Calculated properties

| crystal | space group | case | method | remark | result |
|---|---|---|---|---|---|
| reaction iPr-dad* → CH3CH(CH3)NCHCHNC(CH3)CH3* + H* on Ni(111) | - | iPr-dad: 1,4-diisopropyl-1,4-diazabutadiene | r2SCAN+rVV10//rev-vdW-DF2 | not checked against measurements | ΔE$_{r}$ (each adsorbed species calculated separately) -0.09 eV |
| α-cristobalite SiO2(101) with 2.4 OSiMe3 and 2.4 OH per nm² | - | O atom (in COS; bonded to C, and to Si of the surface; accepting an H bond from O) of reacted COS (turned into C2H3OS (with CH3 from the slab, on Si)), coverage 0.61 per nm² | PBEsol ΔSCF on r2SCAN+rVV10 geometries | not checked against measurements; one of several forms of this termination; other products may be lower | O 1s XPS chemical shift referenced to the O atom bonded to C in the free COS molecule -2.56 eV |
| NbSi$_{2}$ | P6$_{2}$22 | Ta-on-Nb substitution, rich limits from the elemental reference phases or the onset of spontaneous vacancy formation, neglecting secondary compound phases | PBEsol on r2SCAN geometries | not checked against measurements | Ta impurity formation energy in the Nb-rich limit, referenced to bulk Ta 0.22 eV; Ta impurity formation energy in the Si-rich limit, referenced to bulk Ta -1.76 eV |
| polar orthorhombic HfO$_{2}$ | Pca2$_{1}$ | Mg-on-Hf substitution next to a Mg-on-Hf substitution, charge -1, spin 1/2, about C1 symmetry, nucleus: O with 1 O at 1.33 Å, 1 Mg at 2.06 Å and 1 Hf at 2.30 Å, with the most spin | PBEsol on HSE06 geometries | this charge is never the stable one; the electron may be partly the host's own | a$_{iso}$(¹⁷O) -18.2 MHz; ¹⁷O anisotropic hfi parameter (A∥ − a)/2 -70.1 MHz; N↑ − N↓ in the atom's Voronoi cell 0.412 electrons |
| Ta4N5 | I4/m | C migration by the interstitial mechanism, on the way C takes a site of N and pushes that atom out, in the fastest direction, along [001], under 1 bar each of CH4 and H2, as if the solution stayed dilute and no compound formed | RPBE + harmonic transition-state theory on rescaled r2SCAN geometries and vibrations | not checked against measurements | log₁₀[Φ/(atoms m⁻¹ s⁻¹)] at 100 °C -67.6; log₁₀[Φ/(atoms m⁻¹ s⁻¹)] at 400 °C -25.1; log₁₀[Φ/(atoms m⁻¹ s⁻¹)] at 800 °C -5.2 |
| the reaction Ru(PhEt)(chd)* + O* → Ru(cyclo[CH2CHCHCHCHCH])(PhEt)* + OH* on Ru(10-15) precovered with 5.9 O per nm² | - | 1.69 nm² cell, PhEt: ethylbenzene, chd: 1,3-cyclohexadiene | harmonic transition-state theory on optB88-vdW//rev-vdW-DF2 | the same calculation in rev-vdW-DF2 missed its lab check on clean surfaces' barriers; a bond is so stretched that an adsorbate may be little more than its pieces; the layer rearranges into a higher form than its reference, and a lower one may exist; the barrier may be far too high, as the path may not begin at the reactant's lowest pose; the search may have missed a lower arrangement of the layer; a lower path, on which other bonds change too, may exist; only an estimate, as no saddle converged; may be too fast, as any rise to the separated fragments isn't counted | log10 of the forward rate constant in s⁻¹ at 200 °C, per site at unit coverages 0.6; log10 of the forward rate constant in s⁻¹ at 300 °C, per site at unit coverages 3.0; log10 of the forward rate constant in s⁻¹ at 400 °C, per site at unit coverages 4.6 |
| OH/NH-terminated β-Si$_{3}$N$_{4}$(0001) (6.0 OH/nm², 6.0 NH/nm²) | - | etch step (*N)2(*NH)Si(OH) + HF(g) + NH3(g) → (*N)2SiF(OH)···*NH2 + NH3(g) (HF adding across the Si-N back bond (to *NH), with NH3 as the proton's relay), 1.50 nm² supercell | r2SCAN+rVV10 | a proton is already shared or passed in the adsorbed state; the surface is metastable, as it has a lower form | ZPVE correction to ΔE$_{coads}$ of the two molecules in the pre-reaction state 0.20 eV |
| bare GaP(110) slab | - | etch step *PH2 + *PH → *P + PH3(g) (PH3 forming from PH2 and a neighbouring PH; once the site has reacted with 3 HF), 1.25 nm² supercell | transition-state theory on RPBE//r2SCAN+rVV10 | not checked against measurements; the initial surface may have a lower form; the products lie above the transition state | log (base 10) of the elementary rate constant for barrier crossing, in 1/s, at a temperature of 25 °C 3.6; log (base 10) of the elementary rate constant for barrier crossing, in 1/s, at a temperature of 250 °C 7.7; log (base 10) of the elementary rate constant for barrier crossing, in 1/s, at a temperature of 600 °C 9.9 |
| amorphous ternary oxide containing indium and gallium in a mole ratio of 1 to 1 | - | Ga atom (with a share of the trapped electrons; neighbours O at 1.85, 1.89 and 1.96 Å; nearest metal In at 2.63 Å; 1.43 Å from the defect) at an O vacancy (charge 0; the missing O was bonded to 1 In and 2 Ga; nearest metals Ga at 1.4 Å, In at 1.9 Å, Ga at 2.2 Å, In at 3.6 Å and Ga at 3.7 Å) | LAK ΔSCF on r2SCAN geometries | not checked against measurements; a learned potential made the glass | Ga 2p core-level binding energy shift relative to the Ga average in the defect-free film -0.38 eV |
| the reaction Ta(CH3O)4(NH3)* → Ta(CH3OH)(CH3O)3(NH2)* on N-terminated ε-TaN(10-11) | - | - | rev-vdW-DF2 | this method missed its lab check | energy barrier for the surface reaction from the adsorbed initial state 1.04 eV |
| amorphous InGaZnO4 (cooled at 3 K/ps) | - | Zn atom (neighbours O at 1.90, 1.94, 1.98 and 2.06 Å; nearest metal Ga at 2.74 Å; 2.34 Å from the defect) at interstitial H (charge +1; as a hydroxyl; nearest metals Zn at 2.3 Å, Zn at 2.4 Å, Zn at 2.5 Å, Ga at 2.6 Å and In at 2.9 Å) | HSE06 on r2SCAN geometries | such values missed their lab check; a learned potential made the glass; includes a lasting rearrangement of the glass | ⁶⁷Zn C_Q 23.2 MHz; EFG asymmetry parameter η 0.71 |
| Ti$_{2}$AlC | P6$_{3}$/mmc | vacancy-mediated Mg diffusion, substitutional on the Al site, paired with V_Al | PBEsol on r2SCAN geometries | the same calculation in r2SCAN missed its lab check | diffusion activation energy at constant vacancy concentration 0.82 eV |
| Pca2₁ HfO$_{2}$ with 6.25% Sc on cation sites, compensated by vacancies on 1.56% of O sites | - | (111) film biaxially strained by -2%, one Hf$_{30}$Sc$_{2}$O$_{63}$ SQS, P reversal in 32 f.u., lowest path found, path unconstrained | HSE06 on r2SCAN+rVV10 geometries | - | calculated band gap E$_{g}$ (at the transition state) 5.0 eV |
| fluorinated rutile SnO$_{2}$ (110) facet with 9.3 × 10¹⁴ F atoms/cm² | - | reaction Sn* + 4 F* + 4 HI(g) → Sn vacancy + SnI4(g) + 4 HF(g) at a top Sn atom (originally bonded to 5 O and 1 F), surface unit cell of 1.29 nm² | rev-vdW-DF2//r2SCAN+rVV10 | r2SCAN+rVV10 missed its lab check on which materials etch; sensitive to the slab's thickness | ΔE$_{rxn}$ per atom removed (overall reaction) 2.14 eV |
| HfZrO4 | Pc | La on Hf's site next to Ta on Hf's site, polar orthorhombic phase, Hf and Zr in alternate (001) planes, charge 0 | r2SCAN | such values missed their lab check | initial-state O 1s core-level shift (CLS) in binding energy vs. pristine bulk, mean over 2 atoms 3.1 Å from the defect centre -0.23 eV; initial-state ΔBE(O 1s) vs. defect-free crystal (single atom at r = 3.2 Å from defect center) 0.20 eV; initial-state O 1s BE shift vs. pristine bulk (one atom at 3.7 Å from the defect center, lower-valued of 2 distinct environments there) 0.12 eV; initial-state ΔE$_{B}$(O 1s) w.r.t. perfect crystal (one atom at r = 3.7 Å from defect center, higher-valued of 2 site types at this r) 0.46 eV; initial-state ΔBE(O 1s) vs. defect-free crystal (single atom at r = 3.9 Å from defect center) 0.19 eV; initial-state ΔBE(O 1s) vs. defect-free crystal (single atom at r = 4.0 Å from defect center) -0.21 eV |
| β-ZrF$_{4}$($\bar{1}$11) surface | - | reaction Zr* + 4 F* + 4 HBr(g) → Zr vacancy + ZrBr4(g) + 4 HF(g) at a top Zr atom (originally bonded to 6 F), surface unit cell of 1.80 nm² | r2SCAN+rVV10 | this method missed its lab check on which materials etch | ΔE$_{rxn}$ per atom removed (overall reaction) 3.44 eV |
| AlN | - | Y-on-Al substitution, total spin moment of 1 μB in the +1 charge state and 0 μB in the 0 charge state | r2SCAN + one-dimensional multiphonon theory with HSE06 coupling | one charge would lose its carrier to a band; such values missed their lab check badly, and real capture can be far faster | σ$_{p}$ (direct multiphonon, 300 K, q = 0) 9.5e-21 cm² |
| HCl adsorbed on a silicon-terminated CoSi$_{2}$(111) slab precovered with 10.8 hydrogen atoms per nm² | - | 1.12 nm² surface supercell | RPBE//rev-vdW-DF2 | the same calculation in rev-vdW-DF2 missed its lab check on clean surfaces | ΔE$_{ads}$ (negative for stable adsorption) 0.02 eV; change in adsorption energy relative to the clean surface (positive = weaker binding) 0.02 eV |
| monoclinic ZrO2 | P21/c | C on O's site next to Nb on Zr's site, charge 0, spin 1/2, on the O site with 4 Zr at a mean 2.21 Å, about C1 symmetry, nucleus: Nb with 6 O at 1.94 to 2.33 Å and 1 C at 2.01 Å, part of the defect, 2.01 Å from the atom with the most spin | HSE06 | not checked against measurements; this charge is never the stable one | eQV_zz/h of the ⁹³Nb nucleus 95.3 MHz; EFG asymmetry parameter η 0.81 |
| single Ni atom adsorbed at a close-packed step of Ir(100) | - | - | transition-state theory on r2SCAN+rVV10 | this method missed its lab check on barriers; functionals disagree on its spin | edge-diffusion jump rate per path along the base of the step at 25 °C 0.27 s⁻¹; edge-diffusion jump rate per path along the base of the step at 100 °C 140 s⁻¹; edge-diffusion jump rate per path along the base of the step at 250 °C 170000 s⁻¹; edge-diffusion jump rate per path along the base of the step at 400 °C 8.7e+06 s⁻¹ |
| F-decorated O vacancy near the interface of amorphous HfO$_{2}$ on amorphous Al$_{2}$O$_{3}$ | - | 0.9 Å into the a-HfO$_{2}$ from interface 1 | HSE06 | one site in one model; the defect moves or rebonds away from this site; a lower structure may be missing; not checked against measurements | passivation reaction energy at the midgap Fermi level of amorphous HfO$_{2}$, chemical potential set by F$_{2}$ molecules (negative if exothermic) -4.18 eV; energy change on passivation from HF, evolving 1/2 H$_{2}$, with the Fermi level at midgap of amorphous HfO$_{2}$ (exothermic < 0) -1.28 eV |
| transition state of the gas-phase abstraction Cu(hfac)(vtms) + CH3 → Cu(Si(CH2)(CH3)2(CHCH2))(hfac) + CH4 | - | doublet path; hfac: hexafluoroacetylacetonate, vtms: vinyltrimethylsilane, SiC5H12 | ωB97X-D3(BJ) | - | absolute frequency of the imaginary mode 1888 cm^-1; q$_{Hirshfeld}$ (first reactant fragment) 0.00 e; summed atomic spin populations Σρ_spin of the reactant 1 fragment 0.50 |
| diffusion of the Ni vacancy along the Σ5 (310)[001] symmetric tilt grain boundary in fluorite NiSi2 | - | - | RPBE | not checked against measurements | [001] migration barrier 1.40 eV; [1$\bar{3}$0] migration barrier 2.35 eV; lowest-direction migration energy relative to bulk -0.45 eV; migration barrier in the easiest direction minus the bulk's, plus the segregation energy -1.30 eV |
| beta-Ga$_{2}$O$_{3}$ | C2/m | S-on-O substitution, O site, CN = 3 (Ga), d$_{avg}$ = 1.91 Å, M = 0 μB (q = +2), 1 μB (q = +1) | HISS | one charge is never the lowest (negative U); this method missed its lab check | trap level E$_{t}$ − E$_{v}$ (2+/+) 2.72 eV; trap depth E$_{c}$ − E$_{t}$ (2+/+) 2.67 eV |
| gas-phase protolysis Rh(acac)(cod) + (CH3)2NNH2 → Rh(CH3N(CH3)NH)(cod) + Hacac | - | Hacac: acetylacetone (enol), acac: acetylacetonate, cod: 1,5-cyclooctadiene | ωB97X-D3(BJ) | - | entropy change from separated reactants to the transition state on the singlet potential energy surface at 298 K and 1 bar -195.5 J/(mol K); zero-point energy of the singlet transition state relative to the separated reactants 0.3 kJ mol⁻¹ |
| F substituting for one Al atom in the outermost atomic layer of Al-terminated NiAl(100) | - | - | rev-vdW-DF2 | this method missed its lab check on pure metals; metastable, as the impurity lies over 1 eV lower away from the site | energy of the impurity at this site relative to the same kind of site 5.7 Å deep (negative means more stable here) -1.92 eV |
| the reaction Ni(CH3N(CH3)CH2C(CH3)O)(dmap)* → Ni(dmap)* + CH3N(CH3)CH2C(CH3)O* on Ni/Si-terminated NiSi(010) (axes b < a < c) | - | dmap: 1-dimethylamino-2-propoxide | rev-vdW-DF2 | the saddle has no imaginary mode on a rigid slab; the surface itself rearranges; an earlier saddle may be higher | stretched Ni-O bond length in the TS geometry (bond breaking) 2.86 Å; net adsorbate charge at the transition state from Bader analysis -1.63 e; ZPE correction to the forward barrier -0.02 eV |
| gas-phase ligand exchange between GeH$_{2}$Cl$_{2}$ and BH$_{3}$ to form GeH$_{3}$Cl and BH$_{2}$Cl | - | - | transition-state theory with Eckart tunneling on PBE0-D3(BJ)//ωB97X-D3(BJ) | not checked against measurements | common logarithm of the high-pressure limiting rate coefficient in cm³ molecule⁻¹ s⁻¹ at 100 °C -15.9; common logarithm of the high-pressure limiting rate coefficient in cm³ molecule⁻¹ s⁻¹ at 200 °C -15.3; common logarithm of the high-pressure limiting rate coefficient in cm³ molecule⁻¹ s⁻¹ at 300 °C -14.9; common logarithm of the high-pressure limiting rate coefficient in cm³ molecule⁻¹ s⁻¹ at 400 °C -14.6 |
| amorphous MgAl2O4 | - | reaction Al-O + HF → Al-F + H-O of one molecule with one Al-O bond, at one 1.84 Å bond picked for a low transition state, with the attacked Al bonded to 5 O, and the leaving O to 2 Al and 1 Mg at angles of 94° and 141° to the bond | PBE0-D3(BJ) on r2SCAN+rVV10 geometries | barely checked against measurements; a learned potential made the glass; probably about 0.2 eV too low, to judge by coupled cluster on molecules; the search is unsure in glasses with a metal; the attacked bond doesn't fully break | TS energy (relative to the isolated molecule and bare glass) -0.17 eV; barrier to reaction from the molecule's energetically most favourable state beside the bond 0.27 eV |
| rutile GeO2 | P42/mnm | Pt migration by the interstitial mechanism, path: the lowest for long-range travel along one line, charge +2 | r2SCAN | not checked against measurements | activation barrier for hopping 1.62 eV; migration volume (positive if pressure raises the barrier) 0.4 Å³; dE_m/dε for in-plane biaxial strain, (001) plane (ε > 0 in tension) -291 meV/%; strain sensitivity of the diffusion (migration) barrier, ∂E$_{m}$/∂ε, uniaxial stress along [100], tension positive -77 meV/% |
| HfF$_{4}$(100) plus one HfF$_{4}$ unit | - | reaction HfH3* + F* → HfH3F(g) at the added Hf atom (originally bonded to 6 F), surface unit cell of 1.52 nm² | HSE06-D3(BJ)//r2SCAN+rVV10 | not checked against measurements | ΔE$_{des}$ of the etch product 2.47 eV |
| In$_{0.5}$Ga$_{0.5}$As(110) surface without adsorbates | - | reaction AsH3(g) → AsH2* + H* (dissociative adsorption; AsH2 goes to the Ga atom and H to the As atom) at two bonded surface atoms (bare Ga and bare As), surface cell area 1.46 nm² | ωB97M-V//r2SCAN+rVV10 | r2SCAN+rVV10 missed its lab check on barriers; one random arrangement of the alloy | E$_{a}$ from the adsorbed state 1.49 eV; ΔE‡ measured from the infinitely separated reactants 0.85 eV; reverse activation energy 1.12 eV |